Calculated properties

trirutile-type magnesium tantalate by r²SCAN => single-axis r.m.s. amplitude of vibration of O at 0 K 5.3 pm, single-axis r.m.s. amplitude of vibration of O at 300 K 7.2 pm, single-axis r.m.s. amplitude of vibration of Mg at 0 K 5.0 pm, single-axis r.m.s. amplitude of vibration of Mg at 300 K 7.2 pm, single-axis r.m.s. amplitude of vibration of Ta at 0 K 2.8 pm, single-axis r.m.s. amplitude of vibration of Ta at 300 K 6.4 pm
MgZn2S3 (space group Cmc21) by r²SCAN => single-axis r.m.s. amplitude of vibration of Mg at 0 K 5.9 pm, single-axis r.m.s. amplitude of vibration of Mg at 300 K 10.7 pm, single-axis r.m.s. amplitude of vibration of S at 0 K 5.1 pm, single-axis r.m.s. amplitude of vibration of S at 300 K 9.4 pm, single-axis r.m.s. amplitude of vibration of Zn at 0 K 4.8 pm, single-axis r.m.s. amplitude of vibration of Zn at 300 K 10.5 pm
BaZr(BO3)2 (barium zirconium borate) (space group #148) by r²SCAN => single-axis r.m.s. amplitude of vibration of Ba at 0 K 4.2 pm, single-axis r.m.s. amplitude of vibration of Ba at 300 K 11.2 pm
SrSi6N8 (space group Imm2) by r²SCAN => single-axis r.m.s. amplitude of vibration of N at 0 K 5.1 pm, single-axis r.m.s. amplitude of vibration of N at 300 K 6.9 pm, single-axis r.m.s. amplitude of vibration of Si at 0 K 3.9 pm, single-axis r.m.s. amplitude of vibration of Si at 300 K 5.4 pm, single-axis r.m.s. amplitude of vibration of Sr at 0 K 4.8 pm, single-axis r.m.s. amplitude of vibration of Sr at 300 K 11.1 pm
CdCuAgSiSe4 (space group #82) by r²SCAN => single-axis r.m.s. amplitude of vibration of Ag at 0 K 5.5 pm, single-axis r.m.s. amplitude of vibration of Ag at 300 K 17.5 pm, single-axis r.m.s. amplitude of vibration of Cd at 0 K 4.8 pm, single-axis r.m.s. amplitude of vibration of Cd at 300 K 14.2 pm
tetragonal praseodymium orthovanadate (space group #141) by r²SCAN => single-axis r.m.s. amplitude of vibration of O at 0 K 6.2 pm, single-axis r.m.s. amplitude of vibration of O at 300 K 10.2 pm, single-axis r.m.s. amplitude of vibration of V at 0 K 3.8 pm, single-axis r.m.s. amplitude of vibration of V at 300 K 7.3 pm, single-axis r.m.s. amplitude of vibration of Pr at 0 K 3.2 pm, single-axis r.m.s. amplitude of vibration of Pr at 300 K 7.2 pm
ZnSiAsP (space group I212121) by r²SCAN => single-axis r.m.s. amplitude of vibration of As at 0 K 3.9 pm, single-axis r.m.s. amplitude of vibration of As at 300 K 7.9 pm
Ga2In6PtO8 (space group #225) by r²SCAN => single-axis r.m.s. amplitude of vibration of Pt at 0 K 2.6 pm, single-axis r.m.s. amplitude of vibration of Pt at 300 K 5.8 pm
pseudobrookite magnesium dititanate by r²SCAN => single-axis r.m.s. amplitude of vibration of O at 0 K 5.5 pm, single-axis r.m.s. amplitude of vibration of O at 300 K 7.8 pm, single-axis r.m.s. amplitude of vibration of Mg at 0 K 4.9 pm, single-axis r.m.s. amplitude of vibration of Mg at 300 K 7.1 pm, single-axis r.m.s. amplitude of vibration of Ti at 0 K 3.8 pm, single-axis r.m.s. amplitude of vibration of Ti at 300 K 6.3 pm
Ca2Ga2SiO8H2 (space group #121) by r²SCAN => single-axis r.m.s. amplitude of vibration of H at 0 K 16.3 pm, single-axis r.m.s. amplitude of vibration of H at 300 K 20.9 pm, single-axis r.m.s. amplitude of vibration of O at 0 K 5.9 pm, single-axis r.m.s. amplitude of vibration of O at 300 K 9.4 pm, single-axis r.m.s. amplitude of vibration of Si at 0 K 4.1 pm, single-axis r.m.s. amplitude of vibration of Si at 300 K 7.1 pm
beta-Si3N4 (space group P63/m) by r²SCAN => single-axis r.m.s. amplitude of vibration of N at 0 K 4.8 pm, single-axis r.m.s. amplitude of vibration of N at 300 K 6.0 pm, single-axis r.m.s. amplitude of vibration of Si at 0 K 3.8 pm, single-axis r.m.s. amplitude of vibration of Si at 300 K 5.0 pm
MgInF5 (space group C2/c) by r²SCAN => single-axis r.m.s. amplitude of vibration of F at 0 K 6.6 pm, single-axis r.m.s. amplitude of vibration of F at 300 K 11.9 pm, single-axis r.m.s. amplitude of vibration of Mg at 0 K 4.9 pm, single-axis r.m.s. amplitude of vibration of Mg at 300 K 7.8 pm, single-axis r.m.s. amplitude of vibration of In at 0 K 3.4 pm, single-axis r.m.s. amplitude of vibration of In at 300 K 7.4 pm
Al2BiSb (space group I-42d) by r²SCAN => single-axis r.m.s. amplitude of vibration of Al at 0 K 5.5 pm, single-axis r.m.s. amplitude of vibration of Al at 300 K 11.1 pm, single-axis r.m.s. amplitude of vibration of Sb at 0 K 4.0 pm, single-axis r.m.s. amplitude of vibration of Sb at 300 K 10.1 pm, single-axis r.m.s. amplitude of vibration of Bi at 0 K 3.6 pm, single-axis r.m.s. amplitude of vibration of Bi at 300 K 10.5 pm
ZnTiF6 (zinc hexafluorotitanate) (space group #148) by r²SCAN => single-axis r.m.s. amplitude of vibration of F at 0 K 6.5 pm, single-axis r.m.s. amplitude of vibration of F at 300 K 11.8 pm, single-axis r.m.s. amplitude of vibration of Ti at 0 K 4.0 pm, single-axis r.m.s. amplitude of vibration of Ti at 300 K 8.3 pm, single-axis r.m.s. amplitude of vibration of Zn at 0 K 4.3 pm, single-axis r.m.s. amplitude of vibration of Zn at 300 K 9.2 pm
Sn3GeO8 (space group #71) by r²SCAN => single-axis r.m.s. amplitude of vibration of O at 0 K 5.2 pm, single-axis r.m.s. amplitude of vibration of O at 300 K 7.1 pm, single-axis r.m.s. amplitude of vibration of Ge at 0 K 3.3 pm, single-axis r.m.s. amplitude of vibration of Ge at 300 K 5.5 pm, single-axis r.m.s. amplitude of vibration of Sn at 0 K 2.9 pm, single-axis r.m.s. amplitude of vibration of Sn at 300 K 5.3 pm
SrSi2O5 (space group #64) by r²SCAN => single-axis r.m.s. amplitude of vibration of O at 0 K 5.0 pm, single-axis r.m.s. amplitude of vibration of O at 300 K 6.8 pm, single-axis r.m.s. amplitude of vibration of Si at 0 K 3.9 pm, single-axis r.m.s. amplitude of vibration of Si at 300 K 5.7 pm, single-axis r.m.s. amplitude of vibration of Sr at 0 K 4.0 pm, single-axis r.m.s. amplitude of vibration of Sr at 300 K 8.0 pm